DFT results

| compound | symmetry | system | theory | result |
|---|---|---|---|---|
| Ag2MnAlS4 | C2, #5 | - | PBEsol+DMFT | largest lasting moment of a d shell in the paramagnet 4.254 μB; largest instantaneous moment of a d shell 4.341 μB |
| Na2YbCdSb2 | Pmc21, #26 | In replacing Cd, 1 in 4 | HSE06 hybrid DFT | calculated widest gap near the Fermi level 0.461 eV; calculated gap between filled and empty levels 0.000 eV |
| 2H-TaSe2 | P63/mmc, #194 | - | r2SCAN meta-GGA | density of states within about 0.4 eV of the Fermi level 0.624 states/eV per atom |
| Ti2Ni2GeSi | Pmc21, #26 | - | DFT (PBEsol) | bulk modulus 181 GPa |